[DFT-r2SCAN] amorphous-phase InGaZnO4, Ga atom (bonded to 4 O; 3.02 Å from the defect) at interstitial H (charge +1; as a hydroxyl; nearest metals In at 2.6 Å, Ga at 2.7 Å, Zn at 2.7 Å, Zn at 2.8 Å and Ga at 3.0 Å) (remark: such values missed their lab check; a learned potential made the glass): quadrupole interaction constant C_Q of the ⁷¹Ga nucleus = 24.0 MHz, asymmetry parameter η of the electric field gradient tensor = 0.78